First-principles data

BaLaPd2 (P21/m) was studied in r2SCAN, where its volumetric mass density equals 7.20 g/cc, its energy relative to competing phases equals -3 meV/atom, its E_coh per atom equals 4.26 eV/atom and its density of states at the Fermi level equals 0.63 per eV per atom.

TaMo2Ga2B4 (Pmma, no. 51) was studied in r2SCAN, where its ΔEf equals -0.5 eV/atom.

Ba3Ni2Cr(P2O7)3 (P-1, no. 2) was studied in r²SCAN+U (remark: the magnetic order is undecided), where its largest atomic magnetic moment equals 3.12 μ_B, its Js equals 0.11 T and its energy change from FM to the most stable non-FM ordering equals -3 meV per magnetic atom.

Zn6As3Br2Cl (Pbam) was studied in r²SCAN+rVV10, where its volumetric mass density equals 4.80 g/cc, its energy relative to competing phases equals 11 meV/atom and its E_coh per atom equals 2.51 eV/atom.

Ba2Sc2O5 (Ima2, no. 46) was studied in r2SCAN, where its ΔEf equals -3.4 eV/atom.

Within r2SCAN, Ca2Hg3CdO6 (P6_3/mcm, no. 193) is found to have a cell volume per atom of 17 Å³ per atom.

The (0001) face of AlTe (aluminium monotelluride) (P6_3/mmc, no. 194) (against: TiO2) was studied in HSE06, as a correction to r²SCAN+rVV10, where its E_vac − E_VBM (HSE06) equals 4.84 eV and its HSE06 electron affinity equals 3.72 eV.

InPaO4 (I4_1/a, no. 88) was studied in r2SCAN, where its ΔEf equals -3.0 eV/atom.